{"compound": "a-InGaZnO4 with a surface OH coverage of 6.9 per nm²", "system": "reaction MoO2Cl2 → MoO2Cl* + Cl* at a full inhibitor layer of aniline (bound by aniline + OH* → C6H6N* + H2O; 4.3 per nm²), supercell area 1.16 nm², p_gas = 10 Pa", "method": "transition-state theory on r2SCAN+rVV10", "remark": "not checked against measurements; an unconfirmed saddle; one patch of a glass that a learned potential made; the slab has a lower form; with estimated vibrations", "log₁₀ of the Arrhenius prefactor for the surface reaction starting from the adsorbed state, in s⁻¹, at 400 °C": 12.7, "log10 k_fwd (k_fwd in s⁻¹, adsorbed reactant) at 400 °C": 7.3}
{"compound": "amorphous SiO2 with 4.1 OH per nm²", "system": "reaction O-H* + MoCl5 → O-MoCl4* + HCl at a full inhibitor layer of phenylphosphonic acid (bound by PhPO3H2 + OH* → PC6H6O3* + H2O; 3.4 per nm²), less one molecule per cell,, 1.45 nm² cell, gas at 10 Pa", "method": "transition-state theory on r2SCAN+rVV10", "remark": "not checked against measurements; from a constrained structure, not a true saddle; one patch of a glass that a learned potential made; the slab has a lower form; with estimated vibrations", "log₁₀ of the Arrhenius prefactor for the surface reaction starting from the adsorbed state, in s⁻¹, at 400 °C": 13.2, "log10 k_fwd (k_fwd in s⁻¹, adsorbed reactant) at 400 °C": -3.9}
{"compound": "bare (0001) face of ruthenium", "system": "reaction [C2H5S]* + HfCp(NMe2)3 → NMe2* + [C2H5S]Hf(C5H5)(NMe2)2 (HfCp(NMe2)3 = (cyclopentadienyl)tris(dimethylamido)hafnium) at a full inhibitor layer of ethanethiol (bound by EtSH → C2H5S* + ½ H2; 6.3 per nm²), less one molecule per cell,, supercell area 1.57 nm², p_gas = 10 Pa", "method": "transition-state theory on r2SCAN+rVV10", "remark": "not checked against measurements; from a constrained structure, not a true saddle; with estimated vibrations", "log₁₀ of the Arrhenius prefactor for the surface reaction starting from the adsorbed state, in s⁻¹, at 250 °C": 8.4, "log10 k_fwd (k_fwd in s⁻¹, adsorbed reactant) at 250 °C": -32.0}
{"compound": "a-Al2O3 with a surface OH coverage of 7.2 per nm²", "system": "reaction MoO2Br2 → MoO2Br* + Br* at a full inhibitor layer of acetylacetone (enol) (bound by Hacac + OH* → C5H7O2* + H2O; 3.6 per nm²), less one molecule per cell,, supercell area 1.11 nm², p_gas = 10 Pa", "method": "transition-state theory on r2SCAN+rVV10", "remark": "not checked against measurements; from a constrained structure, not a true saddle; one patch of a glass that a learned potential made; the slab has a lower form; with estimated vibrations", "log₁₀ of the Arrhenius prefactor for the surface reaction starting from the adsorbed state, in s⁻¹, at 400 °C": 13.2, "log10 k_fwd (k_fwd in s⁻¹, adsorbed reactant) at 400 °C": 4.4}
{"compound": "a-HfO2 with a surface OH coverage of 6.7 per nm²", "system": "reaction O-H* + Hf(NMe2)4 → O-Hf(NMe2)3* + HNMe2 (Hf(NMe2)4 = tetrakis(dimethylamido)hafnium) at a full inhibitor layer of 3-hexyne (bound by hexyne + H* → C6H11*; 2.5 per nm²), supercell area 1.19 nm², p_gas = 10 Pa", "method": "transition-state theory on r2SCAN+rVV10", "remark": "not checked against measurements; a surface atom is drawn up, over an unknown barrier; an unconfirmed saddle; one patch of a glass that a learned potential made; the top may be a constrained point on the way into the layer; with estimated vibrations", "log₁₀ of the Arrhenius prefactor for the surface reaction starting from the adsorbed state, in s⁻¹, at 250 °C": 9.8, "log10 k_fwd (k_fwd in s⁻¹, adsorbed reactant) at 250 °C": -5.0}
{"compound": "bare W(110)", "system": "reaction [S]* + Mo(NtBu)2(NMe2)2 → NMe2* + [S]Mo(NtBu)2(NMe2)* (Mo(NtBu)2(NMe2)2 = bis(tert-butylimido)bis(dimethylamido)molybdenum) at a full inhibitor layer of butanethiol (bound by BuSH → C4H9* + S* + ½ H2; 2.7 per nm²), 1.48 nm² cell, gas at 10 Pa", "method": "transition-state theory on r2SCAN+rVV10", "remark": "not checked against measurements; an unconfirmed saddle; with estimated vibrations", "log₁₀ of the Arrhenius prefactor for the surface reaction starting from the adsorbed state, in s⁻¹, at 250 °C": 9.3, "log10 k_fwd (k_fwd in s⁻¹, adsorbed reactant) at 250 °C": -7.7}
{"compound": "H-capped silicon (100)-(2×1) surface, one H on each atom of the dimers", "system": "reaction Si-H* + Hf(NEtMe)4 → Si-NEtMe* + HfH(NEtMe)3 (Hf(NEtMe)4 = tetrakis(ethylmethylamido)hafnium), supercell area 1.18 nm², p_gas = 10 Pa", "method": "transition-state theory on r2SCAN+rVV10", "remark": "this method missed its lab check on sticking probabilities; a higher saddle may lie on the way; an unconfirmed saddle; crowded by its periodic images; from a constrained structure, not a true saddle; with estimated vibrations", "log₁₀ of the Arrhenius prefactor for the surface reaction starting from the adsorbed state, in s⁻¹, at 250 °C": 11.0, "log10 k_fwd (k_fwd in s⁻¹, adsorbed reactant) at 250 °C": 1.1}
{"compound": "amorphous Si3N4 with 4.3×10¹⁴ cm⁻² NH2 and 4.3×10¹⁴ cm⁻² NH", "system": "reaction [C5H9O2]* + Hf(NMe2)4 → NMe2* + [C5H9O2]Hf(NMe2)3 (Hf(NMe2)4 = tetrakis(dimethylamido)hafnium) at a full inhibitor layer of pivalic acid (bound by tBuCOOH + NH2* → C5H9O2* + NH3; 3.4 per nm²), less one molecule per cell,, supercell area 1.16 nm², p_gas = 10 Pa", "method": "transition-state theory on r2SCAN+rVV10", "remark": "not checked against measurements; from a constrained structure, not a true saddle; its edge-sharing tetrahedra may be unusually reactive; one patch of a glass that a learned potential made; the slab has a lower form; with estimated vibrations", "log₁₀ of the Arrhenius prefactor for the surface reaction starting from the adsorbed state, in s⁻¹, at 250 °C": 8.6, "log10 k_fwd (k_fwd in s⁻¹, adsorbed reactant) at 250 °C": -25.9}